Calculated properties

Formula  Case  Theory  Remark  Initial-state zinc 1s core-electron binding energy minus its mean value in the film without defects [eV]  Zn 1s binding energy shift in the initial-state approximation, relative to the same atom without the defect [eV]
amorphous gallium zinc oxide with an atomic Ga:Zn ratio of 1:5  Zn atom (neighbours O at 1.96, 1.97, 2.00 and 2.07 Å; nearest metal Zn at 2.67 Å; 2.36 Å from the defect) at interstitial H (charge +1; as a hydroxyl; nearest metals Zn at 2.4 Å, Zn at 2.4 Å, Zn at 2.5 Å, Zn at 2.5 Å and Zn at 2.7 Å)  r²SCAN  not checked against measurements; a learned potential made the glass; without the cell's charged background, about 0.2 eV higher per unit of positive charge; with the core hole its sign may differ  0.05  0.48